Simulation summary

| Crystal | Symmetry | Case | Theory | Result |
|---|---|---|---|---|
| TaO2 (tantalum dioxide) | No. 141 | cell parameters taken from TiO2 | PBEsol | average DOS within approximately ±0.2 eV of the Fermi level 0.216 states/eV per atom |
| Cs4GaVCl12 | No. 166 | - | SevenNet-0 (machine-learned potential) | ΔH_f -1.61 eV atom⁻¹ |
| ZrSeTe | No. 187 | uniaxial ε_[11-20] = +2%, ε_⊥ = 0 | PBE+D3(BJ) | E(ε) − E(0) 2.384 meV/atom; uniaxial normal stress (compression negative) 1.586 GPa |
| Ca4As2S | No. 156 | - | HSE06 | calculated bandgap energy 0.00 eV |
| chalcopyrite copper aluminium diselenide | No. 122 | - | PBEsol | m_h* (harmonic average over directions) 0.310 m_e |
| LuCu2In | No. 225 | cell parameters taken from LuAu2In | PBE+SOC | calculated bandgap energy 0.00 eV |
| ordered Mg0.25Zn0.75S0.25Se0.75 | No. 6 | -2% (001) biaxial strain | r2SCAN | calculated bandgap energy 2.18 eV |
| CaSc2Sn2 | No. 99 | external pressure of 2 GPa | PBEsol | a 4.837 Å; cell parameter along the c axis 6.841 Å; calculated density 3.812 g/cc; mean nearest-neighbour (NN) spacing 2.840 Å; shortest Sn–X distance (X in the first shell) 2.761 Å; distance from Sn to its farthest first-shell neighbor 2.965 Å |